{"compound": "Yb4Bi3", "space_group": "I-43d", "system": "no spin", "method": "r2SCAN+rVV10", "ρ_calc [g/cm3]": 10.46, "E_coh per atom [eV per atom]": 3.43, "DOS(EF) [per eV per atom]": 1.877}
{"compound": "OsBaRb₂O₆", "space_group": "Fm3̄m", "method": "r2SCAN meta-GGA", "ρ_calc [g/cm3]": 5.59, "E_coh per atom [eV per atom]": 4.66}
{"compound": "Hf4Os5Si", "space_group": "P4/mmm", "method": "r2SCAN meta-GGA", "ρ_calc [g/cm3]": 17.35, "E_compound − E_competing phases [meV/atom]": 93, "E_coh per atom [eV per atom]": 7.71, "DOS(EF) [per eV per atom]": 0.10}
{"compound": "LuAsS", "space_group": "Pnma", "method": "r2SCAN meta-GGA", "ρ_calc [g/cm3]": 7.94, "E_compound − E_competing phases [meV/atom]": -10, "E_coh per atom [eV per atom]": 5.06, "DOS(EF) [per eV per atom]": 0.01}
{"compound": "VTaCsO₅", "space_group": "C2/m", "method": "r2SCAN meta-GGA", "ρ_calc [g/cm3]": 5.97, "E_coh per atom [eV per atom]": 6.22}
{"compound": "MnSb₂S₄", "space_group": "Ibam", "method": "r2SCAN+rVV10", "ρ_calc [g/cm3]": 3.84, "E_compound − E_competing phases [meV/atom]": 92, "E_coh per atom [eV per atom]": 3.50, "observed": "MnSb2S4 (Pnma): density 4.512 g/cm³ (single crystal, 295 K, X-ray density, single-crystal X-ray diffraction)"}
{"compound": "ReO₃", "space_group": "Pnna", "method": "DFT (PBE)", "ρ_calc [g/cm3]": 6.91, "E_compound − E_competing phases [meV/atom]": 187, "E_coh per atom [eV per atom]": 5.79, "DOS(EF) [per eV per atom]": 0.38, "observed": "ReO3 (cubic, Pm-3m): density 7.424 g/cm³ (293 K, X-ray density)"}
{"compound": "Ga₅Fe₂", "space_group": "P4/mbm", "method": "r2SCAN meta-GGA", "ρ_calc [g/cm3]": 7.52, "E_compound − E_competing phases [meV/atom]": 63, "E_coh per atom [eV per atom]": 3.40, "DOS(EF) [per eV per atom]": 0.31}